DFT results

crystal & symmetry & system & theory & average DOS within approximately ±0.2 eV of the Fermi level [states/eV per atom] \\
\hline
NiCoSi$_2$ & P2$_1$ & (001) surface plane, thickness t = 4.4 Å & PBEsol & 0.547 \\